Simulation summary

crystal, symmetry, functional, remark, electron effective mass m* [m₀]
K₃MnCl₅, I4/mcm, HISS, -, 0.44
PbBiSe₂F, P4/nmm, WC, -, 0.19
MgNa₂SnS₄, P4̄2m, DFT-r2SCAN, -, 0.33
C₁₆H₆Cl₂N₄, P2₁/c, r²SCAN+D3(BJ), -, 2.51
NaLaTi₂O₆, R3, DFT-HSE06, doubtful, 0.82
Mg₄Zn₄TeSSe₆, Cm, DFT-PBEsol, -, 0.14
orthorhombic CHN, Imm2, rVV10, doubtful: it relaxed to a cell whose proportions differ from the given one's by over 8%, 0.98
InGa₆P₄Sb₃, Cm, DFT-r2SCAN, doubtful, 0.06